Simulation summary

compound	space group	case	functional	computed energy band gap [eV]
SnSi3	R3m	-	HSEsol	0.64
Si3Ge3N8	C2	-	B3LYP	4.86
Zr3WRu2Si3(010)	Amm2	film 11.8 angstroms in thickness	GGA-PBEsol	0.00
Hf3Ge3N4O6	Amm2	-	HSE	2.24